Calculated properties

Q: What does r²SCAN give for Cu2GaAlSe2S2 in C2, No. 5?
A: The specific isochoric heat capacity cv at T = 298 K is 0.406 kJ/(kg K).

Task: estimate the r²SCAN result for potassium erbium double tungstate in C2/c, No. 15.
Answer: specific isochoric heat capacity cv at T = 298 K 0.321 kJ/(kg K)

Task: estimate the r²SCAN result for ErTaO4 in C2/c.
Answer: specific isochoric heat capacity cv at T = 298 K 0.274 kJ/(kg K)

Task: estimate the r²SCAN result for FeGa2Se4 in P-42m, No. 111.
Answer: specific isochoric heat capacity cv at T = 298 K 0.322 kJ/(kg K)

Task: estimate the r2SCAN+rVV10 result for CaGeSe2 in Pmn2_1, No. 31.
Answer: specific isochoric heat capacity cv at T = 298 K 0.354 kJ/(kg K)

Task: estimate the r2SCAN+U result for pyroxene CaMnGe2O6.
Answer: specific isochoric heat capacity cv at T = 298 K 0.559 kJ/(kg K)

Q: What does r2SCAN+rVV10 give for In2SiTe in I-42d, No. 122?
A: The specific isochoric heat capacity cv at T = 298 K is 0.243 kJ/(kg K).

Q: What does r2SCAN+rVV10 give for Na3Y2ScSe6 in C2/m, No. 12?
A: The specific isochoric heat capacity cv at T = 298 K is 0.374 kJ/(kg K).